Formula, Space group, System, Theory, Formation energy [eV/atom], measured
Th2TeBr2, R-3m, -, r2SCAN+rVV10, -1.43, -
Cs2RhH5, P4/mmm, -, DFT (r2SCAN), -0.28, -
manganese tin fluoride MnSnF4, "I41md, No. 109", -, r2SCAN+U+rVV10, -2.57, -
lead tetrafluoride, "I41/amd, No. 141", -, DFT (r2SCAN), -2.06, PbF4 (I4/mmm): formation enthalpy -225 kcal/mol (298 K)
potassium lead beryllium fluoride K2PbBe2F8, "R-3m, No. 166", -, DFT-PBE, -2.96, -
thallium platinum selenide TlPt2Se3, "P-3m1, No. 164", -, vdW-DF-cx, -0.40, -
barium niobium sulfide BaNb6S8, "R-3, No. 148", -, DFT-PBE, -1.13, -
Al2Si3O8(OH)2·H2O, P1, no spin, r2SCAN+D4, -2.51, -